First-principles data

We ran r2SCAN, against HSE06's band edges on a Se_i center in Y3AlO6 (space group Cmc21) and found that its defect's donor level, below the conduction-band bottom is 3.84 eV, its defect's acceptor level, above the valence-band top is 3.70 eV and its defect's deepest level, from the nearer band edge is 2.37 eV. We ran derived from HSE06, and from the study of doping limits (r2SCAN+rVV10, against HSE06's band edges) on ordered MgSe0.75S0.25 (space group Pmm2) and found that its span between the two doping limits is 4.04 eV. When ScZr2N3 (space group P63mc) is calculated with r²SCAN, the net magnetic moment is 0.0 μB/atom. When Sc5Ni4Ge6 (space group Immm) is calculated with r2SCAN+rVV10, the shear modulus is 71 GPa and the Young's modulus is 179 GPa. When Na2Ti4O9 (space group C2/m) is calculated with r²SCAN, the static dielectric constant is 24. We ran HSE06 on ZnBe2Te3 (space group Cc) and found that its calculated least direct gap is 3.12 eV. When Tc2FeSn3 (space group Cmmm) is calculated with r²SCAN, the formation energy is 0.0 eV/atom. When La2MgNbO6 (space group P21/c) is calculated with r²SCAN, the formation energy is -3.3 eV/atom. When HgCdSbCl (space group Pmma) is calculated with r2SCAN+rVV10, the density is 5.90 g/cm³, the energy above competing phases is 67 meV/atom and the cohesive energy is 2.03 eV/atom. When the LaCu5Sn (111) surface (space group Pnma) is calculated with r²SCAN, the surface energy is 1.3 J/m2. We ran r²SCAN on the TaNb2Au (001) surface (space group Cmmm) and found that its adsorption energy of whole H2O in r2SCAN is -0.37 eV. When an As_Sr center in Sr2SeBr2 (space group P-3m1) is calculated with the study of a defect in HSE06 (in r2SCAN+rVV10's lattice), the defect's donor level by HSE06, below the conduction-band bottom is 1.91 eV, the defect's acceptor level by HSE06, above the valence-band top is 2.74 eV and the defect's deepest level by HSE06, from the nearer band edge is 1.91 eV. When Cu2CdSiSe4 (space group I-42m) is calculated with HSE06, the calculated least direct gap is 1.53 eV and the calculated band gap with spin-orbit coupling is 1.45 eV. When Ba2Sc2O5 (space group Pbam) is calculated with G0W0 with the Bethe-Salpeter equation (from r2SCAN) (remark: estimated for the indirect exciton, with the direct one at 4.04 eV), the calculated optical gap by G0W0 and the Bethe-Salpeter equation is 3.91 eV. We ran r²SCAN on the Pd2Te (130) surface (space group Cmc21) and found that its surface energy is 0.5 J/m2. When ordered Mg0.8Cd0.2Te (space group P3m1) is calculated with r2SCAN+rVV10, the formation energy is -0.9 eV/atom. We ran HSE06 on orthorhombic barium metagermanate and found that its volume is 17 Å³/atom. We ran HSE06 on ordered LiTa0.125Nb0.875O3 (space group R3) and found that its density is 5.01 g/cm³ and its energy above competing phases is 1 meV/atom. When Ba17PbCr12S36 (space group C2) is calculated with HSE06, the density is 4.60 g/cm³ and the energy above competing phases is 48 meV/atom. We ran HSE06+D3 on Al5As3S3 (space group Cm) and found that its calculated band gap is 2.3 eV. When LuNiGa4 (space group Cmcm) is calculated with r²SCAN, the shear modulus is 53 GPa and the Young's modulus is 135 GPa. When BiScSe3 (space group Pnma) is calculated with HSE06, the formation energy is -1.2 eV/atom. We ran r²SCAN on the CuRhSnS4 (010) surface (space group Imma) and found that its surface energy is 0.8 J/m2. Measurements on S8O (Pca21) find a density of 2.13 g/cm³. We ran r2SCAN+rVV10 on S8O (space group Pca21) and found that its density is 2.17 g/cm³, its energy above competing phases is 48 meV/atom and its cohesive energy is 3.18 eV/atom. When the (010) surface of TlPb3Se4 (space group Cmmm) is calculated with r²SCAN (remark: on the TlPbSe2 side of (010), C next to Se, O to Pb and Se), the energy of CO2's fragments side by side in r2SCAN is 2.62 eV. When Hg2CdTe2S (space group Cc) is calculated with r2SCAN+rVV10, the net magnetic moment is 0.0 μB/atom. We ran the study of a defect (r2SCAN+rVV10, against HSE06's band edges) on a P_i center in InSiTe3 (space group P-31m) and found that its defect's formation energy in mid-gap, under the growth that favours it is 1.49 eV and its interstitial's formation energy in mid-gap, from its element is 1.44 eV. When V7Ga (space group I4/mmm) is calculated with r²SCAN, the net magnetic moment is 0.0 μB/atom. We ran r2SCAN+rVV10 on LaGaTe2 (space group R-3m) and found that its density is 5.68 g/cm³, its energy above competing phases is 156 meV/atom and its cohesive energy is 4.19 eV/atom. When the Zr3Sn2 (301) surface (space group P4/mbm) is calculated with r²SCAN, the surface energy is 1.5 J/m2. When VZn8Si7Sb16 (space group I-4) (no spin) is calculated with HSEsol, the formation energy is 0.0 eV/atom. We ran LDA on Ti2V3C4 (space group C2/m) and found that its calculated band gap is 0.0 eV.